tetragonal Sr₃SiO₅ (110)/orthorhombic YScO₃ (110) stack
functional: r2SCAN+rVV10 with HSE06 band edges
VBO (Sr₃SiO₅ relative to YScO₃): 0.563 eV
CBO (Sr₃SiO₅ relative to YScO₃): -0.129 eV

tetragonal PbTiO₃ (100)/tetragonal AlInP₂ (100) [zincblende (110)] stack
functional: r2SCAN+rVV10 with HSE06 band edges
VBO (PbTiO₃ relative to AlInP₂): -1.44 eV
CBO (PbTiO₃ relative to AlInP₂): -0.766 eV

cubic RbF (100)/hexagonal MoSe₂ (0001) stack
functional: r2SCAN+rVV10 with HSE06 band edges
VBO (RbF relative to MoSe₂): -2.54 eV
CBO (RbF relative to MoSe₂): 3.80 eV

Fm-3m Cs2ZrCl6(100) on I-4 Cu2ZnSnS4(001)
functional: r2SCAN+rVV10 with HSE06 band edges
VBO (Cs₂ZrCl₆ relative to Cu₂ZnSnS₄): -2.70 eV
CBO (Cs₂ZrCl₆ relative to Cu₂ZnSnS₄): 0.893 eV

I4/mmm La2O2Te(102) on P63/mmc Li3P(10-10)
functional: r2SCAN+rVV10 with HSE06 band edges
VBO (La₂O₂Te relative to Li₃P): -0.241 eV
CBO (La₂O₂Te relative to Li₃P): 1.09 eV

cubic Rb₂SnCl₆ (110)/cubic ZnSe (110) stack
functional: r2SCAN+rVV10 with HSE06 band edges
VBO (Rb₂SnCl₆ relative to ZnSe): -2.50 eV
CBO (Rb₂SnCl₆ relative to ZnSe): -1.07 eV

cubic BeTe (110)/cubic Ge (110) stack
functional: r2SCAN+rVV10 with HSE06 band edges
VBO (BeTe relative to Ge): -1.10 eV
CBO (BeTe relative to Ge): 0.611 eV

cubic MnO (100)/cubic CuI (100) stack
functional: r2SCAN+rVV10 with HSE06 band edges
VBO (MnO relative to CuI): -0.554 eV
CBO (MnO relative to CuI): -0.100 eV

rhombohedral Al₂O₃ (0001)/cubic InP (111)A stack, coincidence cell 2
functional: r2SCAN+rVV10 with HSE06 band edges
VBO (Al₂O₃ relative to InP): -3.68 eV
CBO (Al₂O₃ relative to InP): 3.14 eV

rhombohedral YOF (0001)/monoclinic LaVO₄ (001) stack
functional: r2SCAN+rVV10 with HSE06 band edges
VBO (YOF relative to LaVO₄): 0.378 eV
CBO (YOF relative to LaVO₄): 1.92 eV

cubic RbH (100)/cubic ZnTe (100) stack
functional: r2SCAN+rVV10 with HSE06 band edges
VBO (RbH relative to ZnTe): -1.57 eV
CBO (RbH relative to ZnTe): 0.299 eV

cubic PbS (110)/rhombohedral RbErS₂ (101̄4) stack
functional: r2SCAN+rVV10 with HSE06 band edges
remark: 4f levels left out
VBO (PbS relative to RbErS₂): 1.06 eV
CBO (PbS relative to RbErS₂): -1.66 eV